First-principles data

r2SCAN meta-GGA run on Mo7Nb in P4/mmm, no. 123, shear strain of +3.6% between the [100] and [001] directions finished: N(E) within ~0.2 eV of EF = 0.508 states/eV per atom, strain energy per atom = 6.695 meV per atom, τ = 3.772 GPa
DFT-LDA run on hexagonal Sb2Te in P-3m1 finished: N(E) within ~0.2 eV of EF = 0.065 states/eV per atom
r2SCAN meta-GGA run on WMoSb3 in Cm, no. 8 finished: N(E) within ~0.2 eV of EF = 0.385 states/eV per atom
MS-B86bl run on PbCuDy in F-43m, no. 216 finished: N(E) within ~0.2 eV of EF = 2.583 states/eV per atom, average vF = 0.568 10⁵ m/s, spin polarization near EF = -92.62 %, largest local spin magnetic moment μ_spin = 4.629 μB